{"formula": "Ba4Zn3", "sg": "R-3m, No. 166", "case": "neutral V_Ba center (7-fold site), 28-atom simulation cell, Zn-rich chemical potentials", "xc": "GGA-PBEsol", "formation energy E_f [eV]": 1.4}
{"formula": "YRuGa", "sg": "P-6m2", "case": "neutral Y vacancy, 36-atom cell, from the pure elements", "xc": "r²SCAN", "formation energy E_f [eV]": 3.9}
{"formula": "CaFeTeO6", "sg": "P312", "case": "neutral O interstitial, 27-atom cell, from the pure elements", "xc": "LAK", "remark": "doubtful: it includes the strain energy of another functional's geometry", "formation energy E_f [eV]": 3.0}
{"formula": "Ga2AlN3", "sg": "Pm, No. 6", "case": "neutral V_Ga center (site 1 of 4), 48 atoms per supercell, pure elements as reference", "xc": "PET-OMat-S (machine-learned potential)", "formation energy E_f [eV]": 7.3}
{"formula": "MgLa9Sn2", "sg": "P4/mmm, No. 123", "case": "neutral V_Sn center, 24 atoms per supercell, pure elements as reference", "xc": "SevenNet-0 (machine-learned potential)", "formation energy E_f [eV]": 2.6}
{"formula": "Zr7As4", "sg": "P-1", "case": "neutral Zr vacancy (site 3 of 8), 44-atom cell, Zr-rich", "xc": "PET-OMAD-S (machine-learned potential)", "formation energy E_f [eV]": 2.7}
{"formula": "BaIr2O6", "sg": "P-31m, No. 162", "case": "neutral V_Ir center, 27 atoms per supercell, pure elements as reference", "xc": "HSE", "remark": "doubtful: it includes the strain energy of another functional's geometry", "formation energy E_f [eV]": 5.8}
{"formula": "Ta2IrB2", "sg": "P4/mbm", "case": "neutral Ir vacancy, 30-atom cell, from the pure elements", "xc": "r²SCAN", "formation energy E_f [eV]": 3.3}
{"formula": "Cd3ZnSe2Te2", "sg": "Pmm2", "case": "neutral Cd-on-Zn antisite, 32-atom cell, from the pure elements", "xc": "MACE-MPA-0 (machine-learned potential)", "formation energy E_f [eV]": 0.0}
{"formula": "Zr2Ir3PtSi4", "sg": "P-4m2", "case": "neutral Ir-on-Zr antisite, 40-atom cell, from the pure elements", "xc": "PET-OMat-S (machine-learned potential)", "formation energy E_f [eV]": 3.5}
{"formula": "Ga2TeSe", "case": "neutral V_Te center in a sheet, 32 atoms per supercell, pure elements as reference", "xc": "DFT-LDA", "remark": "doubtful: it includes the strain energy of another functional's geometry", "formation energy E_f [eV]": 2.4}
{"formula": "TiNb2Al2", "sg": "P4/mbm", "case": "neutral Ti vacancy, 30-atom cell, from the pure elements", "xc": "HSE", "remark": "doubtful: it includes the strain energy of another functional's geometry", "formation energy E_f [eV]": 4.3}
{"formula": "Hf6ZrCN6", "sg": "R3m, No. 160", "case": "neutral C_N center (site 2 of 6), 56 atoms per supercell, pure elements as reference", "xc": "GGA-PBEsol", "formation energy E_f [eV]": 1.3}
{"formula": "MgScPt4Si2", "sg": "Amm2, No. 38", "case": "neutral Mg_Si center (9-fold site), 24 atoms per supercell, pure elements as reference", "xc": "GGA-PBEsol", "formation energy E_f [eV]": 1.1}
{"formula": "YAuIn", "sg": "P31m, No. 157", "case": "neutral V_Y center, 27 atoms per supercell, pure elements as reference", "xc": "MACE-MPA-0 (machine-learned potential)", "formation energy E_f [eV]": 2.8}
{"formula": "Sc4SbTe3", "sg": "Cmmm, No. 65", "case": "neutral Sc_i center, 32 atoms per supercell, pure elements as reference", "xc": "DFT-LDA", "remark": "doubtful: it includes the strain energy of another functional's geometry", "formation energy E_f [eV]": 2.0}